First-principles data

| Formula | Case | Functional | Remark | log10 of the uptake rate ratio, surface-oxidized TiN versus HfO<sub>2</sub>, 150 °C | log10 of the uptake rate ratio, surface-oxidized TiN versus HfO<sub>2</sub>, 250 °C | log10 of the uptake rate ratio, surface-oxidized TiN versus HfO<sub>2</sub>, 350 °C |
|---|---|---|---|---|---|---|
| TiN(111) bearing a full monolayer of O on the next N sites, one third of them capped with H, vs. amorphous HfO<sub>2</sub> at 6.7 OH/nm² | initial uptake of tetrakis(dimethylamido)hafnium with no inhibitor, precursor at 10 Pa | transition-state theory on optB88-vdW//r2SCAN+rVV10 (no better than guessing on published processes) | r2SCAN+rVV10 missed its lab check on sticking probabilities; first steps on ideal surfaces, not a film's selectivity; one patch of a glass that a learned potential made; this approach missed its lab check on selectivity; uptake on oxidised TiN may be too high | 0.0 | 0.0 | 0.0 |